Calculated properties

amorphous SiO₂ surface with an OH density of 4.1 nm⁻², reaction O-[C2H6ClSi]* + Hf(NMe2)4 → O-Hf(NMe2)3* + [C2H6ClSi]NMe2 (Hf(NMe2)4 = tetrakis(dimethylamido)hafnium) at a full inhibitor layer of dichlorodimethylsilane (bound by SiMe2Cl2 + H* → SiC2H6Cl* + HCl; 2.8 per nm²), 1.45 nm² supercell | r2SCAN+rVV10 (remark: an unconfirmed saddle; one patch of a glass that a learned potential made; the slab has a lower form) | reacting Si–N bond distance at the saddle point 2.85 Å | reacting Hf–O bond distance at the saddle point 2.96 Å | reacting Si–O bond distance at the saddle point 1.75 Å | reacting Hf–N bond distance at the saddle point 2.09 Å